{"formula": "Co(O2)F4", "sg": "P-1", "xc": "r2SCAN+U+rVV10", "Co 3d projected DOS at the Fermi level (states/eV per Co atom)": 0.21, "O 2p projected DOS at the Fermi level (states/eV per O atom)": 0.31, "F 2p projected DOS at the Fermi level (states/eV per F atom)": 0.13}
{"formula": "Ca2Mn2Si4O11(OH)4·2H2O", "sg": "C2", "experiment": "Ca2Mn2(Si4O11(OH)2)(OH)2(H2O)2 (ruizite): refractive index 1.663 (at 589 nm, least principal value)", "xc": "r2SCAN+U shifted to the HSE06 gap", "index of refraction at 589 nm along a principal axis tilted 30° from a": 1.64, "b-axis refractive index at 589 nm": 1.70, "refractive index n for 589 nm light polarised at 29° to the c axis": 1.70}
{"formula": "C1 Co3 Y1", "sg": "#221", "xc": "r2SCAN", "magnetisation μ_0M [T]": 0.69, "spin polarisation at the Fermi level [%]": 23}
{"formula": "Au2 In1 Sr1 Zn1", "sg": "#119", "xc": "r2SCAN", "avg. Bader charge (Sr) [e]": 1.46, "avg. Bader charge (Au) [e]": -1.08, "avg. Bader charge (Zn) [e]": 0.25, "avg. Bader charge (In) [e]": 0.44}
{"formula": "C8H18Cl6N10P6", "sg": "#2", "xc": "r2SCAN+rVV10", "2p-projected electron count per N site in the occupied bands": 4.1, "nitrogen 2p band centre (filled states only, valence band top at zero) [eV]": -3.64, "3p-projected electron count per Cl site in the occupied bands": 5.2, "chlorine 3p band centre (filled states only, valence band top at zero) [eV]": -3.33}
{"formula": "Ca1 Fe2 O24 P6 Sb2", "sg": "#148", "xc": "r2SCAN+U", "bulk modulus K [GPa]": 73}
{"formula": "C20H13Br2P", "sg": "#2", "xc": "r2SCAN+rVV10", "2p-projected electron count per C site in the occupied bands": 3.1, "1s-projected electron count per H site in the occupied bands": 0.7, "hydrogen 1s band centre (filled states only, valence band top at zero) [eV]": -5.79, "3p-projected electron count per P site in the occupied bands": 2.9, "4p-projected electron count per Br site in the occupied bands": 5.1, "bromine 4p band centre (filled states only, valence band top at zero) [eV]": -2.61}
{"formula": "La3Mg4Si4", "sg": "Immm", "xc": "r2SCAN", "V/N [Å³ per atom]": 24}